Ba2HgO2Br2 [C2/m], (010) surface, 6.4 Å film by HISS+SOC → ionization potential 6.01 eV
MgScGa, (110)-oriented film, roughly 9 angstroms thick by DFT-PBEsol → ionization potential 3.93 eV
Ca2LaTaO6 [C2/m], (010) surface, 5.9 Å film by DFT-PBEsol → ionization potential 5.16 eV
Na2SrO2 [P-3m1, #164], (11-20) facet, slab thickness = 5.6 Å by hybrid DFT (HSE06) → ionization potential 4.18 eV
Li2CaI4 [C2/m, #12], (110) facet, slab thickness = 13.0 Å by TASK → ionization potential 6.92 eV
CuPt-ordered InP0.5As0.5, (11-20) facet, slab thickness = 4.2 Å by HSE06@PBE → ionization potential 5.61 eV
KGeF2Cl [P21/m], (010) surface, 5.9 Å film by r2SCAN+D3(BJ) → ionization potential 6.34 eV
BaSrBiAt [R3m], (11-20) surface, 10.0 Å film by sX-LDA → ionization potential 3.77 eV
BaGaGeH [P3m1, #156], (11-20) facet, slab thickness = 8.6 Å by r2SCAN+D3(BJ) → ionization potential 3.65 eV
barium metatitanate [P2_1/m, #11], (001) facet, slab thickness = 12.6 Å by hybrid DFT (HSE06) → ionization potential 6.13 eV
In3Ga2As5 [C2], (100) surface, 9.4 Å film by DFT (LDA) (remark: doubtful: the cells may differ in a second way, such as a distortion that only some of them made, so their differences needn't come from the stated change) → ionization potential 5.00 eV
ordered Sc0.75Ga0.25N [C2/m, #12], (010) facet, slab thickness = 6.2 Å by hybrid DFT (HSE06) → ionization potential 4.45 eV